crystal & symmetry & case & method & remark & change in relaxed work of separation per Co atom (bulk-to-surface segregation energy, negative if embrittling) [eV] & relative change in relaxed work of separation with respect to the pure crystal [%] & energy per unit cross-sectional area to cleave into two relaxed surfaces [J/m2] \\
\hline
MoSi2 & I4/mmm & cleavage through a sheet of Co on Mo sites in the (001) plane, C11b structure, 2.44 Co per nm² or 1 per 4 primitive cells of the plane, neutral cell, cut between atomic planes 1.33 Å apart, with Si outermost on both sides & r2SCAN & not checked against measurements & -1.71 & -13.6 & 4.26 \\